First-principles data

At the PBEsol level, a neutral Ti vacancy in Hf₃TiN₄ in No. 221 (32-atom supercell) shows an average DOS within approximately ±0.4 eV of the Fermi level of 0.349 states/eV per atom.

At the r2SCAN+rVV10 level, HfNbS₄ in No. 164 shows an average DOS within approximately ±0.4 eV of the Fermi level of 0.333 states/eV per atom.

At the PBEsol level, a Ge-on-Al substitution in NiAl₂ in No. 164 (on 1 of 18 sublattice sites) shows an average DOS within approximately ±0.4 eV of the Fermi level of 0.431 states/eV per atom.

At the r2SCAN+SOC level, TaW₂Mo₂N₅ in No. 156 shows an average DOS within approximately ±0.4 eV of the Fermi level of 0.471 states/eV per atom.

According to r2SCAN, NiRu3Si8 in Pm-3m (remark: doubtful) has an average DOS within approximately ±0.4 eV of the Fermi level of 0.417 states/eV per atom.

At the LDA (VWN) level, B2 RuAl in Pm-3m shows an average DOS within approximately ±0.4 eV of the Fermi level of 0.727 states/eV per atom.

At the PBE level, InGaAl6 in Immm shows an average DOS within approximately ±0.4 eV of the Fermi level of 0.404 states/eV per atom.

At the PBEsol level, Zr2CSe in R-3m (remark: doubtful) shows an average DOS within approximately ±0.4 eV of the Fermi level of 0.313 states/eV per atom.

At the PBEsol level, a neutral W-on-Ge antisite (next to 5 Ge, 3 Mo and 2 W) in WMo2Ge6 in C2/m (27-atom cell) shows an average DOS within approximately ±0.4 eV of the Fermi level of 0.318 states/eV per atom.

At the rev-vdW-DF2 level, ScZn₁₂ in No. 12 shows an average DOS within approximately ±0.4 eV of the Fermi level of 0.236 states/eV per atom.

At the r2SCAN+rVV10 level, Si substituting for B (site 6 of 6) in B2NAs in Pm (16.7% Si) shows an average DOS within approximately ±0.4 eV of the Fermi level of 0.136 states/eV per atom.

At the LDA level, MnFeNi₂Pt₄ in No. 139 shows an average DOS within approximately ±0.4 eV of the Fermi level of 0.984 states/eV per atom, a spin polarisation of the electronic states near the Fermi level of -10.87 % and a largest atomic spin magnetic moment of 3.298 Bohr magnetons.

At the PBEsol level, a neutral Cd-on-Cu antisite in CdCuSb in No. 216 (24-atom supercell) (remark: doubtful: the k-mesh, or the interpolation on it, may be too coarse) shows an average DOS within approximately ±0.4 eV of the Fermi level of 0.278 states/eV per atom.

According to PBE, GeSi₃C₃Sn in No. 156 (remark: doubtful: the average over energy may be far from the value at the Fermi level itself, and can even change the other way) has an average DOS within approximately ±0.4 eV of the Fermi level of 0.153 states/eV per atom.

According to PBE, a neutral Cu-on-Sb antisite in SrCuSb in No. 194 (24-atom supercell) (remark: doubtful) has an average DOS within approximately ±0.4 eV of the Fermi level of 0.228 states/eV per atom.

According to PBE, a Mo-on-W substitution in NbWS₄ in No. 187 (on 1 of 4 sublattice sites) has an average DOS within approximately ±0.4 eV of the Fermi level of 0.358 states/eV per atom.